## Ca2Ni3AgSb4 in P-4m2, neutral missing calcium atom, supercell size: 30 atoms
DFT (r2SCAN) results
mean outward shift of the defect site's first shell of neighbours: -0.011 Å
largest shift of a host atom: 0.069 Å